According to LAK with a full core hole on r²SCAN geometries, an O atom (neighbours Ga at 1.83 Å (which has 4 O), Ga at 1.96 Å (5 O), Zn at 2.00 Å (4 O)) in In-Ga-Zn oxide (amorphous, 1:1:2 metal atomic ratio) (defect-free, quenched sample 1, 1 eV broadening, energy scale calibrated to ZnO's measured peak) (remark: not checked against measurements; a learned potential made the glass) has an O K-edge absorption cross section at the 1st of 3 peaks of 1.17 Mb, an absolute height of the 2nd of 3 peaks in the oxygen K-edge absorption spectrum of 0.66 Mb and an O K-edge NEXAFS cross section at the 3rd of 3 maxima of 0.53 Mb. According to r²SCAN+rVV10//rev-vdW-DF2, Al(CH3)Br* dissociation into AlBr* and CH3* on the Al/Sc-terminated Al3Sc(111) surface (remark: this method puts whole depositions too far uphill) has a ΔE of reaction with adsorbates at infinite separation of 0.28 eV. At the B2GP-PLYP-D3(BJ)//ωB97X-D3(BJ) level, gaseous W(CO)2(NO)⁻ (singlet, anion of: dicarbonyl(nitrosyl)tungsten) (remark: a ground state's spin is unsure) shows an Eel(S = 1) − Eel(S = 0) of -0.10 eV. At the rev-vdW-DF2 level, an ordered monolayer of the sulfonic acid C12H26O3S (R-SO3H → RSO3* + H*, R = dodecyl, H* on a surface anion) on clean monoclinic HfO2(-111) (4.58 molecules per nm², 2 per cell) (remark: not checked against measurements) shows a ΔE_rxn per molecule (vs uncoated surface + gas, negative if favourable) of -3.19 eV and a SAM formation energy per area vs the unfunctionalized surface and gas-phase precursor (favorable when negative) of -14.6 eV/nm². According to HSE06 (partly with r²SCAN force constants) + T-matrix and Boltzmann transport, the point defect Pd_In in c-In2O3 (S6-symmetric In site, charge +1, no free-carrier scattering, 1e20 defects/cm³) (remark: the same calculation in r2SCAN missed its lab check on dopants that give free carriers) has a phonon thermal conductivity at 300 K with the defect's mass mismatch but unchanged force constants of 12.7 W m⁻¹ K⁻¹. According to LAK on r²SCAN geometries, an O atom (neighbours Ga at 1.83 Å (which has 4 O), Zn at 1.97 Å (3 O), In at 2.12 Å (5 O); H at 2.08 Å; 2.08 Å from the defect) at an O vacancy holding two H (charge +1; as two H on metals; the missing O was bonded to 1 In, 1 Ga and 2 Zn; nearest metals Ga at 1.7 Å, Zn at 1.9 Å, Zn at 2.3 Å, In at 2.8 Å and Zn at 3.5 Å) in In-Ga-Zn oxide (amorphous, 1:3:2 metal atomic ratio) (remark: a learned potential made the glass; this form is never the stable one in HSE06) has an atomic s spin population ρs in the PAW sphere of 0.013 electrons and a p-projected spin density integrated over the atomic PAW sphere of 0.189 electrons. At the ωB97M-V/SMD//B3LYP-D4 level, the hydrolytic cleavage of Si–H by liquid water in the Si(GeH3)2(OH)–H cluster representing SiGe (3 further explicit waters, in pure water, an alternative to the lowest path found, direct path with no adduct) (remark: this method missed its lab check) shows an effective activation Gibbs energy at 25 °C (maximum rise above the lowest preceding minimum, reactants included) of 110.6 kJ/mol. At the ωB97M-V//ωB97X-D3(BJ) level, gaseous SiF3SiF2 (remark: not checked against measurements) shows an electron affinity E(optimized neutral) − E(optimized anion) of 2.70 eV. According to RPBE + dilute-defect thermodynamics, the point defect Si_i in Co1 Si2 (No. 225) (in an open site, not as a dumbbell, lowest such form found) (remark: not checked against measurements) has an effective defect formation energy E_f,eff from the local Arrhenius slope of concentration at 300 °C, stoichiometric compound of 2.31 eV, an E_f^eff (300 °C, 0.2 at.% excess Co) of 2.62 eV and an E_f^eff (300 °C, 0.2 at.% excess Si) of 2.13 eV. According to DD-RSH-CAM, the point defect B_Zr in ordered Hf0.5Zr0.5O2 (No. 2) (an ordered alloy) has a nearest-neighbour distance dNN of B (neighbour: O), charge +3 of 1.37 Å, a B displacement from the ideal lattice site, charge state +3 of 1.32 Å, a nearest-neighbour distance dNN of B (neighbour: O), charge 0 of 1.36 Å, a B displacement from the ideal lattice site, charge state 0 of 1.31 Å, a nearest-neighbour distance dNN of B (neighbour: O), charge -1 of 1.36 Å and a B displacement from the ideal lattice site, charge state -1 of 1.29 Å. According to HSE, missing O atom with N added, near the boundary of amorphous Al2O3 on amorphous InGaZn4O7 (1.9 Å into the amorphous Al2O3 from interface 1) (remark: one site in one model; a metastable level; includes a wider rearrangement of the stack; its depth differs with its charge; this method missed its lab check) has an E(+3/+2) − EV, with EV of amorphous InGaZn4O7 of 2.28 eV and an E(+2/+1) − EV, with EV of amorphous InGaZn4O7 of 1.55 eV. According to CCSD(T)//ωB97X-D3(BJ), the bimolecular gas-phase abstraction step H + MoO2Br2 → MoO2Br + HBr (remark: the same calculation in ωB97M-V missed its lab check on transition metals' reaction enthalpies) has a molar reaction enthalpy ΔrH at T = 298 K of -14.7 kJ/mol. According to binary-encounter-Bethe (BEB) theory on Hartree-Fock orbitals with an ωB97M-V threshold, gaseous Bi(OtBu) (name: (tert-butoxo)bismuth) (remark: not checked against measurements) has a k_ion (Maxwellian electrons, kBT = 2 eV) of 9.2e-16 m³/s, a k_ion (Maxwellian electrons, kBT = 3 eV) of 5.3e-15 m³/s, a k_ion (Maxwellian electrons, kBT = 5 eV) of 2.7e-14 m³/s and a k_ion (Maxwellian electrons, kBT = 10 eV) of 1.2e-13 m³/s. At the r²SCAN level, an In atom (bonded to 6 O at 2.15 to 2.27 Å) in non-crystalline InGaZnO4 formed by cooling at 270 kelvin per picosecond (defect-free, quenched sample 4) (remark: such values missed their lab check, which had only other elements; a learned potential made the glass) shows a ¹¹⁵In NQCC (C_Q) of 153 MHz and a quadrupolar asymmetry parameter ηQ of 0.77. At the r²SCAN+rVV10 level, polar o-HfO2 with 3.12% of the cations replaced by Ca and 1.56% of the O sites left vacant as compensation ((001) film at 0% biaxial strain, one quasi-random Hf31CaO63 cell) shows a volume per cation site of 33.28 Å^3, a mean anion polar displacement (fluorite reference) of 0.277 Å and a mean in-plane stress (tensile positive) of 0.0 GPa. According to HSE06 on r²SCAN geometries, an Ru-atom interstitial in amorphous SiCN:H film material with hydrogen concentration of 21 at.% (mean over cells' lowest sites) (remark: not checked against measurements; the glass is a bond-switching model; charge or spin leaves the guest in some cells; the guest binds to a flaw of the glass in some cells; this method may prefer other sites) has an ε(3+/2+) − Ev of 0.03 eV. At the r²SCAN on HSE06 geometries level, P on Si's site next to interstitial C in 4H-SiC (P63mc) (4H polytype, charge 0, spin 1/2, on the hexagonal site of Si, about Cs symmetry, nucleus: C with 4 Si at 1.85 to 1.89 Å, 3.76 Å from the atom with the most spin, mean of 2 alike) shows an integrated spin magnetization in the atom's Voronoi volume of 0.023 electrons. At the r²SCAN+rVV10 on rescaled PBEsol geometries level, the (2 -1 1) surface of NiAl (Pm-3m) (unreconstructed, vicinal to Al-ended (100), second lowest-energy edge termination in PBEsol at midway chemical potentials, whose least coordinated atom is Ni with 8 neighbours, with 1 fewer Al atom per period than the crystal and its terraces would have) (remark: not checked against measurements) shows a surface energy γ (chemical potentials midway between the pure elements' limits) of 2.42 J m⁻². At the r²SCAN molecular dynamics level, the recoil ejection of SiBr from the surface of H-capped Si(111) (one H per first-layer Si) functionalized with 5.2 Br per nm² by displacement of H (kick along the outward normal to the group SiBr as a whole, which has 3 Si-Si bonds to the surface and whose Si lies 2.23 Å below the highest atom, 1.15 nm² cell at 0 K, one trajectory after a recoil of 16.42 eV) shows an Ek of SiBr normal to the surface (t = 9.63 fs) of 15.55 eV, an Ek of SiBr normal to the surface (t = 19.78 fs) of 13.46 eV, an Ek of SiBr normal to the surface (t = 30.3 fs) of 11.27 eV, an Ek of SiBr normal to the surface (t = 41.35 fs) of 9.74 eV, an Ek of SiBr normal to the surface (t = 54.94 fs) of 8.55 eV and an Ek of SiBr normal to the surface (t = 67.28 fs) of 7.61 eV. According to harmonic transition-state theory on optB88-vdW//rev-vdW-DF2, the elementary step N2H4* + O* → NH2NH* + OH* on Mo(111) (remark: the same calculation in rev-vdW-DF2 missed its lab check on barriers) has a log10 of the forward rate constant in site⁻¹ s⁻¹ at 200 °C and unit coverages of 13.0, a log10 of the forward rate constant in site⁻¹ s⁻¹ at 300 °C and unit coverages of 13.1, a log10 of the forward rate constant in site⁻¹ s⁻¹ at 400 °C and unit coverages of 13.0 and a log10 of the reverse rate coefficient in s⁻¹ per surface site at 300 °C, for unit coverages of the reacting species of 7.7. At the harmonic transition-state theory on r²SCAN+rVV10//rev-vdW-DF2 level, the reaction Ru(MeCp)2* + H* → Ru(MeCp)* + MeCpH* on Ru(0001) (MeCpH: 1-methylcyclopentadiene) (remark: the same calculation in rev-vdW-DF2 missed its lab check on barriers; the path may rise further; only an estimate, as no saddle converged) shows a log10 of the forward rate constant in site⁻¹ s⁻¹ at 200 °C and unit coverages of -1.5, a log10 of the forward rate constant in site⁻¹ s⁻¹ at 300 °C and unit coverages of 1.1, a log10 of the forward rate constant in site⁻¹ s⁻¹ at 400 °C and unit coverages of 2.9 and a log10 of the reverse rate coefficient in s⁻¹ per surface site at 300 °C, for unit coverages of the reacting species of -12.9. At the B2GP-PLYP-D3(BJ)//ωB97X-D3(BJ) level, gaseous HfF(OH)3 (name: fluorotrihydroxohafnium) (remark: not checked against measurements) shows a vertical ionization energy of 11.44 eV and an adiabatic ionization potential of 11.01 eV. According to scalar-relativistic MP2, an isolated pair of neutral As and Re atoms (lowest electronic state found, head-on collision, by centre-of-mass energy) (remark: not checked against measurements; lacks spin-orbit coupling, which matters here) has a r_min at 1 eV of 1.805 Å, a r_min at 3 eV of 1.732 Å, a r_min at 10 eV of 1.597 Å, a r_min at 30 eV of 1.407 Å, a r_min at 100 eV of 1.142 Å and a r_min at 300 eV of 0.903 Å. According to r²SCAN, an O atom (bonded to 4 In; 3.93 Å from the defect) at interstitial H (charge +1; as a hydroxyl; nearest metals In at 2.5 Å, In at 2.6 Å, In at 2.8 Å, In at 2.9 Å and In at 2.9 Å) in amorphous oxide of In and Ga in the atomic ratio 3:1 (remark: such values missed their lab check; a learned potential made the glass) has a NQCC C_Q for ¹⁷O of 4.22 MHz and a quadrupolar asymmetry parameter ηQ of 0.51. At the r²SCAN level, Cl migration by the vacancy mechanism in alpha-Al2O3 (R-3c) (path: the lowest for long-range travel within one plane, on O's site, paired with a vacancy of O, charge +1) (remark: a rival form or path lies close; a doubtful electronic state; not checked against measurements) shows a ΔVm (> 0 if the migration barrier rises under compression) of 4.9 Å^3, a biaxial strain sensitivity of the activation energy for migration, (001) plane, tension positive of -185 meV/%, a lowest (signed) strain coefficient of the migration energy among orientations, under uniaxial tension along [100] of -116 meV/% and a largest (most positive) strain coefficient of the migration energy among orientations, under uniaxial tension along [100] of -37 meV/%. At the r²SCAN+rVV10//rev-vdW-DF2 level, the reaction Al(N(CH3)2)(EtCp)* → Al(N(CH3)2)* + (EtCp)* on Al/Co-terminated CoAl(110) (remark: this method puts whole depositions too far uphill; the slab's lower magnetic state isn't used) shows a ΔE of reaction with adsorbates at infinite separation of -0.04 eV. According to r²SCAN with semicore states, an O atom (bonded to 2 Ga and 2 Zn at 1.90 to 2.14 Å) in In-Ga-Zn oxide (amorphous, 1:2:1 metal atomic ratio) (defect-free, quenched sample 2) (remark: such values missed their lab check; a learned potential made the glass) has a NQCC C_Q for ¹⁷O of -2.82 MHz. According to HSE06 on r²SCAN+rVV10 geometries, polar orthorhombic ZrO2 doped with 6.25% La (cation-site basis) with both compensating (1.56%) and uncompensated (1.56%) vacancies on the O sites (stress-free, one quasi-random Zr30La2O62 cell) (remark: not checked against measurements) has a calculated bandgap energy (counting any defect levels) of 1.06 eV. At the GGA-PBEsol level, the Σ99 (557)[1-10] symmetric tilt grain boundary in diamond-cubic C (remark: from thin grains and few k-points, so it can be tenths of an eV off; a lower structure may exist; the cell has a built-in field) shows a topmost occupied level with respect to the bulk VBM of -0.26 eV and a lowest unoccupied level minus the bulk CBM of -0.21 eV. According to r²SCAN+rVV10, anatase TiO2 with 4 In for Ti and 4 Sb for Ti in 8 formula units (lowest arrangement found, stress-free, space group I-4m2) (remark: not checked against measurements) has a shortest unit-cell edge of 3.950 Å, a middle lattice parameter of 3.950 Å, a maximum cell edge length, max(a, b, c) of 10.549 Å, a cell volume divided by the number of formula units of 41.15 Å^3 and a largest atomic shift from an ideal position of 0.24 Å. According to r²SCAN, the point defect Cl_i in Al1 Ni3 (No. 221) (under 1 bar of Cl2, if no compound forms) (remark: not checked against measurements; run without spin, though r2SCAN would give the crystal moments; the small cell strains the interstitial, raising its energy) has a base-10 logarithm of the solid solubility of chlorine at 100 °C in atoms per matrix atom of -60.6, a base-10 logarithm of the solid solubility of chlorine at 400 °C in atoms per matrix atom of -35.6 and a base-10 logarithm of the solid solubility of chlorine at 800 °C in atoms per matrix atom of -24.0. According to HSE, a Si vacancy with added 2 H near the interface of SiO2 on Si(001) (model 3) (3.4 Å into the Si from interface 1) (remark: one site in one model) has a net spin magnetic moment in charge state +2 of 0.00 Bohr magnetons.